DFT results

crystal	space group	theory	result
Pd3La3Ge8	C2/m	DFT (r2SCAN)	average Bader volume of La 22.2 Å3; average Bader volume of Pd 20.4 Å3; average Bader volume of Ge 20.8 Å3
Ge2Te2S	Cmc2_1	r²SCAN+rVV10	average Bader volume of Ge 18.6 Å3; average Bader volume of Te 32.4 Å3; average Bader volume of S 25.9 Å3
PuMgAcO6	P312	r²SCAN+U	average Bader volume of Mg 4.7 Å3; average Bader volume of Ac 22.8 Å3; average Bader volume of Pu 12.9 Å3; average Bader volume of O 15.8 Å3
ThVB4	Cmmm	DFT (r2SCAN)	average Bader volume of Th 18.5 Å3; average Bader volume of V 9.8 Å3; average Bader volume of B 9.5 Å3